Computed values

## InP (space group F-43m), Si on P's site at the perfect screw dislocation, Burgers vector 1/2⟨110⟩, line along ⟨110⟩, core structure: glide set, reconstructed with a double period, one defect per 16.7 Å of line
r²SCAN results
remark: this method missed its lab check in Si; the core shifts or is rebuilt, so it depends on the defects' spacing
binding energy to the dislocation (positive if they attract, Fermi level 0.25 eV above the valence band): 1.23 eV
binding energy to the dislocation (positive if they attract, Fermi level 0.93 eV above the valence band): 0.65 eV

## gallium(III) arsenide (space group F4̄3m), Se substituting for As at the Ga core of a 90° Shockley partial, Burgers vector 1/6⟨112⟩, line along ⟨110⟩, glide plane (111), core structure: glide set, with the double-period reconstruction, one defect per 16.0 Å of line
HSE06 on r²SCAN geometries results
remark: the same calculation in r2SCAN missed its lab check in Si; includes the potential of a charged line, which depends on the cell
binding energy to the dislocation (positive if they attract, charge +1): 0.57 eV

## elemental silicon (space group Fd3̄m), interstitial hafnium atom at a pure-edge Lomer dislocation, Burgers vector 1/2⟨110⟩, line along ⟨110⟩, glide plane (001), core structure: 5/7 ring, one defect per 15.4 Å of line
HSE06 on r²SCAN geometries results
remark: the same calculation in r2SCAN missed its lab check; may be much too strong, as the cell's other dislocations add to the shear; the crystal between the cell's cores is strongly sheared
binding energy to the dislocation (positive if they attract, Fermi level at mid-gap, charge 0 at the core and +1 in the bulk): 1.64 eV
binding energy to the dislocation (positive if they attract, charge +1): 1.40 eV
binding energy to the dislocation (positive if they attract, charge 0): 2.02 eV

## carborundum (space group P6₃mc), S_C at the Si core of the vacancy-type Frank partial, 4H polytype, Burgers vector 1/4[0001], line along ⟨11-20⟩, fault plane (0001), lowest core structure found, one defect per 12.3 Å of line
HSE06 on r²SCAN geometries results
remark: the same calculation in r2SCAN missed its lab check in Si
binding energy to the dislocation (positive if they attract, charge +2): 1.78 eV
binding energy to the dislocation (positive if they attract, charge 0): 3.63 eV

## tantalum metal (space group Im3̄m), Mg solute substituting for Ta at the 71° mixed dislocation with Burgers vector 1/2⟨111⟩, Burgers vector 1/2⟨111⟩, line along ⟨111⟩, glide plane (110), one defect per 8.5 Å of line
r²SCAN on PBEsol geometries results
remark: this method missed its lab check
binding energy to the dislocation (positive if they attract): 0.24 eV

## aluminium arsenide (space group F4̄3m), Zn_i at the 30° As-core Shockley partial, Burgers vector 1/6⟨112⟩, line along ⟨110⟩, glide plane (111), core structure: glide set, with its core atoms paired along the line, one defect per 16.1 Å of line
HSE06 on r²SCAN geometries results
remark: the same calculation in r2SCAN missed its lab check in Si
binding energy to the dislocation (positive if they attract, Fermi level 0.68 eV above the valence band): 1.47 eV
binding energy to the dislocation (positive if they attract, Fermi level 1.34 eV above the valence band): 2.78 eV

## carbon (space group Fd3̄m), N substituting for C at the Lomer dislocation, Burgers vector 1/2⟨110⟩, line along ⟨110⟩, glide plane (001), core structure: 5/7 ring, one defect per 10.1 Å of line
HSE06 on r²SCAN geometries results
remark: the same calculation in r2SCAN missed its lab check in Si; may be much too strong, as the cell's other dislocations add to the shear; the crystal between the cell's cores is strongly sheared
binding energy to the dislocation (positive if they attract, Fermi level at mid-gap, charge 0 at the core and +1 in the bulk): 1.89 eV
binding energy to the dislocation (positive if they attract, charge +1): 0.93 eV
binding energy to the dislocation (positive if they attract, charge 0): 2.68 eV
binding energy to the dislocation (positive if they attract, charge -1): 3.81 eV

## W (space group Im-3m), interstitial C at the 1/2⟨111⟩ 71° mixed dislocation, Burgers vector 1/2⟨111⟩, line along ⟨111⟩, glide plane (110), one defect per 8.2 Å of line
GGA-PBEsol results
remark: the same calculation in r2SCAN missed its lab check
binding energy to the dislocation (positive if they attract): 1.95 eV

## elemental silver (space group Fm3̄m), Nb solute substituting for Ag at the edge dislocation with Burgers vector 1/2⟨110⟩, Burgers vector 1/2⟨110⟩, line along ⟨112⟩, glide plane (111), one defect per 9.9 Å of line
r²SCAN on PBEsol geometries results
remark: this method missed its lab check; only the best place tried, as it's hardly bound or is repelled
binding energy to the dislocation (positive if they attract): -0.03 eV